First-principles data

low-density amorphous InGaZnO4 (5.24 g/cm³), O atom (of a hydroxyl; neighbours Ga at 1.96 Å (which has 5 O), Zn at 1.98 Å (4 O); H at 0.968 Å; 0.97 Å from the defect) at interstitial H (charge -1; as a hydroxyl; nearest metals Ga at 2.4 Å, Zn at 2.5 Å, Ga at 3.1 Å, Ga at 3.6 Å and Zn at 3.6 Å) by DFT-r2SCAN (remark: not checked against measurements; a learned potential made the glass; it may ionize in a larger cell; metals trap two of the electrons, and in HSE06 such forms are almost never as stable as charge +1; includes a lasting rearrangement of the glass; without the cell's charged background, about 0.2 eV higher per unit of positive charge; with the core hole its sign may differ) => initial-state ΔBE(O 1s) vs. the O mean in the defect-free film 0.26 eV, change in the atom's initial-state O 1s binding energy on introducing the defect 0.71 eV